formula, case, method, remark, result
amorphous HfO2 with 6.7 OH per nm², "reaction O-H* + PH3 → O-PH2* + H2, 1.19 nm² cell, gas at 10 Pa", transition-state theory on optB88-vdW//r2SCAN+rVV10, r2SCAN+rVV10 missed its lab check on sticking probabilities; a lower path may exist; one patch of a glass that a learned potential made; with estimated vibrations, "Arrhenius activation energy of the reaction from the adsorbed state at 250 °C 2.40 eV; log10 of the forward rate constant from the adsorbed state (s⁻¹) at 250 °C -11.6; log10 of the reverse rate constant in s⁻¹ at 250 °C -4.8; base-10 logarithm of the reactive sticking coefficient, 250 °C -21.8"
Cu2O(100) with 5.6×10¹⁴ cm⁻² bridging OH (copper native oxide model), "reaction O-H* + RuO4 → O-RuO3(OH)*, A = 1.43 nm², P = 10 Pa", transition-state theory on r2SCAN+rVV10, this method missed its lab check on sticking probabilities; a lower path may exist; a structure isn't fully relaxed; an electron probably moves on adsorption; the path was followed in a higher electronic state, "Arrhenius activation energy of the reaction from the adsorbed state at 250 °C 1.00 eV; base-10 logarithm of the Arrhenius A factor for reaction from the adsorbed precursor state in s⁻¹ at 250 °C 12.5; log10 of the forward rate constant from the adsorbed state (s⁻¹) at 250 °C 2.9; log10 of forward reaction events per site per second at 250 °C, disregarding the reverse reaction 2.9"
amorphous SiO2 with 4.1 OH per nm², "reaction O-H* + HfCl4 → O-HfCl3* + HCl at a full inhibitor layer of CF3COOH (bound by CF3COOH + OH* → C2O2F3* + H2O; 3.4 per nm²), less one molecule per cell,, 1.45 nm² cell, gas at 10 Pa", transition-state theory on ωB97M-V//r2SCAN+rVV10, not checked against measurements; one patch of a glass that a learned potential made; the slab has a lower form; with estimated vibrations, "Arrhenius activation energy of the reaction from the adsorbed state at 250 °C 0.68 eV; log10 of the forward rate constant from the adsorbed state (s⁻¹) at 250 °C 6.6; log10 of the reverse rate constant in s⁻¹ at 250 °C 11.5; base-10 logarithm of the reactive sticking coefficient, 250 °C -1.1"
"H-terminated Si(100)-(2×1), one H per surface dimer atom", "reaction Si-H* + SnCl4 → Si-Cl* + SnHCl3, A = 1.18 nm², P = 10 Pa", transition-state theory on rev-vdW-DF2//r2SCAN+rVV10, this method missed its lab check on sticking probabilities, "Arrhenius activation energy of the reaction from the adsorbed state at 250 °C 0.86 eV; log10 of the forward rate constant from the adsorbed state (s⁻¹) at 250 °C 4.0; log10 of the reverse rate constant in s⁻¹ at 250 °C 2.4; base-10 logarithm of the reactive sticking coefficient, 250 °C -9.6"
Mo(110) (clean surface), "reaction Ru(tmm)(CO)3 → Ru(tmm)(CO)2* + CO* (Ru(tmm)(CO)3 = tricarbonyl(trimethylenemethane)ruthenium) at a full inhibitor layer of acetylacetone (enol) (bound by Hacac → C5H7O2* + ½ H2; 3.3 per nm²), less one molecule per cell,, A = 1.54 nm², P = 10 Pa", transition-state theory on optB88-vdW//r2SCAN+rVV10, "not checked against measurements; from a constrained structure, not a true saddle; the top may be a constrained point on the way into the layer; with estimated vibrations", "Arrhenius activation energy of the reaction from the adsorbed state at 250 °C 1.01 eV; log10 of the forward rate constant from the adsorbed state (s⁻¹) at 250 °C 3.7; log10 of the reverse rate constant in s⁻¹ at 250 °C 1.8; log10 of forward reaction events per site per second at 250 °C, disregarding the reverse reaction -3.5"
W(110) (clean surface), "reaction Ru(EtCp)2 → C14H17Ru* + H* (by C-H scission; Ru(EtCp)2 = bis(ethylcyclopentadienyl)ruthenium) at a full inhibitor layer of acetylacetone (enol) (bound by Hacac → C5H7O2* + ½ H2; 2.7 per nm²), less one molecule per cell,, A = 1.48 nm², P = 10 Pa", transition-state theory on rev-vdW-DF2//r2SCAN+rVV10, not checked against measurements; a spectator ligand has slipped on or left its metal; with estimated vibrations, "Arrhenius activation energy of the reaction from the adsorbed state at 250 °C 0.52 eV; log10 of the forward rate constant from the adsorbed state (s⁻¹) at 250 °C 8.1; log10 of the reverse rate constant in s⁻¹ at 250 °C 4.9; base-10 logarithm of the reactive sticking coefficient, 250 °C 0.0"
a-Ta2O5 (4.7 OH/nm²), "reaction O-H* + Ru(EtCp)2 → O-Ru(EtCp)* + EtCpH (Ru(EtCp)2 = bis(ethylcyclopentadienyl)ruthenium) at a full inhibitor layer of aniline (bound by aniline + OH* → C6H6N* + H2O; 3.9 per nm²), less one molecule per cell,, A = 1.27 nm², P = 10 Pa", transition-state theory on r2SCAN+rVV10, "not checked against measurements; crowded by its periodic images; from a constrained structure, not a true saddle; one patch of a glass that a learned potential made; the slab has a lower form; with estimated vibrations", "Arrhenius activation energy of the reaction from the adsorbed state at 250 °C 1.08 eV; base-10 logarithm of the Arrhenius A factor for reaction from the adsorbed precursor state in s⁻¹ at 250 °C 12.0; log10 of the forward rate constant from the adsorbed state (s⁻¹) at 250 °C 1.6; log10 of forward reaction events per site per second at 250 °C, disregarding the reverse reaction -6.3"
Cu(111) (clean surface), "reaction [CH3S]* + HfCl4 → Cl* + [CH3S]HfCl3 at a full inhibitor layer of methanethiol (bound by MeSH → CH3S* + ½ H2; 6.1 per nm²), A = 1.48 nm², P = 10 Pa", transition-state theory on rev-vdW-DF2//r2SCAN+rVV10, "not checked against measurements; from a constrained structure, not a true saddle; with estimated vibrations", "Arrhenius activation energy of the reaction from the adsorbed state at 250 °C 0.59 eV; log10 of the forward rate constant from the adsorbed state (s⁻¹) at 250 °C 7.4; base-10 logarithm of the reactive sticking coefficient, 250 °C -6.4"
a-Al2O3 (7.2 OH/nm²), "reaction [C6H6N]* + Mo(PhEt)2 → [C6H6N]Mo(PhEt)* + PhEt (Mo(PhEt)2 = bis(ethylbenzene)molybdenum) at a full inhibitor layer of aniline (bound by aniline + OH* → C6H6N* + H2O; 4.5 per nm²), less one molecule per cell,, A = 1.11 nm², P = 10 Pa", transition-state theory on optB88-vdW//r2SCAN+rVV10, "not checked against measurements; from a constrained structure, not a true saddle; one patch of a glass that a learned potential made; the constraint may raise the top; the slab has a lower form; with estimated vibrations", "Arrhenius activation energy of the reaction from the adsorbed state at 250 °C 3.73 eV; log10 of the forward rate constant from the adsorbed state (s⁻¹) at 250 °C -23.7; base-10 logarithm of the reactive sticking coefficient, 250 °C -32.0"
"W native oxide, modeled as a-WO3 with 4.1 OH/nm²", "reaction [C4H12NSi]H* + Hf(NMe2)4 → [C4H12NSi]Hf(NMe2)3* + HNMe2 (Hf(NMe2)4 = tetrakis(dimethylamido)hafnium) at a full inhibitor layer of bis(dimethylamino)dimethylsilane (bound by SiMe2(NMe2)2 + 2 H* → SiC4H13N* + C2H7N; 2.0 per nm²), A = 1.46 nm², P = 10 Pa", transition-state theory on optB88-vdW//r2SCAN+rVV10, "not checked against measurements; a structure isn't fully relaxed; from a constrained structure, not a true saddle; one patch of a glass that a learned potential made; the reference layer relaxed to a lower form; with estimated vibrations", Arrhenius activation energy of the reaction from the adsorbed state at 250 °C 1.53 eV; log10 of the forward rate constant from the adsorbed state (s⁻¹) at 250 °C -5.2
amorphous Si3N4 with 4.3×10¹⁴ cm⁻² NH2 and 4.3×10¹⁴ cm⁻² NH, "reaction N-H* + HfCl4 → N-HfCl3* + HCl at a full inhibitor layer of methanesulfonic acid (bound by MeSO3H + NH2* → CH3SO3* + NH3; 3.4 per nm²), less one molecule per cell,, A = 1.16 nm², P = 10 Pa", transition-state theory on rev-vdW-DF2//r2SCAN+rVV10, not checked against measurements; an unconfirmed saddle; its edge-sharing tetrahedra may be unusually reactive; one patch of a glass that a learned potential made; the slab has a lower form; with estimated vibrations, "Arrhenius activation energy of the reaction from the adsorbed state at 250 °C 1.25 eV; log10 of the forward rate constant from the adsorbed state (s⁻¹) at 250 °C 1.0; log10 of the reverse rate constant in s⁻¹ at 250 °C 8.5; base-10 logarithm of the reactive sticking coefficient, 250 °C -6.9"
pristine TiN(100), "reaction AlMe2(OiPr) → C5H12AlO* + H* (by C-H scission, on the surface's metal atoms; AlMe2(OiPr) = isopropoxodimethylaluminium), A = 1.16 nm², P = 10 Pa", transition-state theory on rev-vdW-DF2//r2SCAN+rVV10, this method missed its lab check on sticking probabilities, "Arrhenius activation energy of the reaction from the adsorbed state at 250 °C 1.78 eV; log10 of the forward rate constant from the adsorbed state (s⁻¹) at 250 °C -4.5; log10 of the reverse rate constant in s⁻¹ at 250 °C 6.4; base-10 logarithm of the reactive sticking coefficient, 250 °C -2.2"
clean p(2×2)-reconstructed Ge(100) surface with asymmetric dimers, "reaction PCl3 → PCl2* + Cl*, A = 1.28 nm², P = 10 Pa", transition-state theory on r2SCAN+rVV10, this method missed its lab check on sticking probabilities; a lower path may exist, "Arrhenius activation energy of the reaction from the adsorbed state at 250 °C 0.37 eV; base-10 logarithm of the Arrhenius A factor for reaction from the adsorbed precursor state in s⁻¹ at 250 °C 13.0; log10 of the forward rate constant from the adsorbed state (s⁻¹) at 250 °C 9.4; log10 of the reverse rate constant in s⁻¹ at 250 °C -3.6; log10 of forward reaction events per site per second at 250 °C, disregarding the reverse reaction 4.2"
Si0.5Ge0.5(100)-(2×1) with the dangling bond of each dimer atom saturated by one H, "reaction Ge-H* + SiMe3(NMe2) → Ge-SiMe3* + HNMe2 (SiMe3(NMe2) = (dimethylamino)trimethylsilane), A = 1.22 nm², P = 10 Pa", transition-state theory on r2SCAN+rVV10, this method missed its lab check on sticking probabilities; one random arrangement of the alloy, "Arrhenius activation energy of the reaction from the adsorbed state at 250 °C 1.05 eV; base-10 logarithm of the Arrhenius A factor for reaction from the adsorbed precursor state in s⁻¹ at 250 °C 11.0; log10 of the forward rate constant from the adsorbed state (s⁻¹) at 250 °C 0.9; log10 of the reverse rate constant in s⁻¹ at 250 °C 1.8; base-10 logarithm of the reactive sticking coefficient, 250 °C -12.5"
Ru(0001) (clean surface), "reaction Ru(cymene)(chd) → Ru(cymene)* + chd* (Ru(cymene)(chd) = (1,3-cyclohexadiene)(p-cymene)ruthenium), A = 1.01 nm², P = 10 Pa", transition-state theory on r2SCAN+rVV10, this method missed its lab check on sticking probabilities; a higher saddle may lie on the way; crowded by its periodic images; the adsorbed molecule has a nearly broken bond, Arrhenius activation energy of the reaction from the adsorbed state at 250 °C 0.47 eV; base-10 logarithm of the Arrhenius A factor for reaction from the adsorbed precursor state in s⁻¹ at 250 °C 12.7; log10 of the forward rate constant from the adsorbed state (s⁻¹) at 250 °C 8.1
"a-Si2N2O with NH2, OH and NH surface densities of 1.7, 3.4 and 3.4 nm⁻²", "reaction O-H* + B2H6 → O-BH2* + BH3* + H2 (with further changes of bonds), A = 1.18 nm², P = 10 Pa", transition-state theory on r2SCAN+rVV10, this method missed its lab check on sticking probabilities; a lower path may exist; its edge-sharing tetrahedra may be unusually reactive; one patch of a glass that a learned potential made; other bonds change too; the slab has a lower form, "Arrhenius activation energy of the reaction from the adsorbed state at 250 °C 0.79 eV; base-10 logarithm of the Arrhenius A factor for reaction from the adsorbed precursor state in s⁻¹ at 250 °C 11.5; log10 of the forward rate constant from the adsorbed state (s⁻¹) at 250 °C 3.9; log10 of the reverse rate constant in s⁻¹ at 250 °C 4.7; base-10 logarithm of the reactive sticking coefficient, 250 °C -8.4"
wurtzite-type CoO(0001) surface with a bridging OH coverage of 5.7 nm⁻² (model of the native oxide of Co), "reaction [C4H9S]* + Hf(NMe2)4 → NMe2* + [C4H9S]Hf(NMe2)3 (Hf(NMe2)4 = tetrakis(dimethylamido)hafnium) at a full inhibitor layer of butanethiol (bound by BuSH + OH* → C4H9S* + H2O; 5.7 per nm²), A = 1.40 nm², P = 10 Pa", transition-state theory on rev-vdW-DF2//r2SCAN+rVV10, "not checked against measurements; from a constrained structure, not a true saddle; this method nearly closes the oxide's gap; with estimated vibrations", "Arrhenius activation energy of the reaction from the adsorbed state at 250 °C 8.47 eV; log10 of the forward rate constant from the adsorbed state (s⁻¹) at 250 °C -71.7; base-10 logarithm of the reactive sticking coefficient, 250 °C -87.0"
hydroxylated m-ZrO2(-111) surface (4.5 bridging OH/nm²), "reaction O-H* + Zr(NMe2)4 → O-Zr(NMe2)3* + HNMe2 (Zr(NMe2)4 = tetrakis(dimethylamido)zirconium), A = 1.33 nm², P = 10 Pa", transition-state theory on r2SCAN+rVV10, this method missed its lab check on sticking probabilities; a lower path may exist; includes a rearrangement of the surface, Arrhenius activation energy of the reaction from the adsorbed state at 250 °C 0.42 eV; base-10 logarithm of the Arrhenius A factor for reaction from the adsorbed precursor state in s⁻¹ at 250 °C 13.4; log10 of the forward rate constant from the adsorbed state (s⁻¹) at 250 °C 9.3
Co(0001) (clean surface), "reaction Ru(tmm)(CO)3 → Ru(tmm)(CO)2* + CO* (Ru(tmm)(CO)3 = tricarbonyl(trimethylenemethane)ruthenium) at a full inhibitor layer of (dimethylamino)trimethylsilane (bound by SiMe3(NMe2) → SiC5H14N* + ½ H2; 2.0 per nm²), A = 1.47 nm², P = 10 Pa", transition-state theory on optB88-vdW//r2SCAN+rVV10, "not checked against measurements; from a constrained structure, not a true saddle; the inhibitors move aside, over an unknown barrier; the top may be a constrained point on the way into the layer; with estimated vibrations", "Arrhenius activation energy of the reaction from the adsorbed state at 250 °C 0.36 eV; log10 of the forward rate constant from the adsorbed state (s⁻¹) at 250 °C 8.2; log10 of the reverse rate constant in s⁻¹ at 250 °C -2.9; base-10 logarithm of the reactive sticking coefficient, 250 °C -2.2"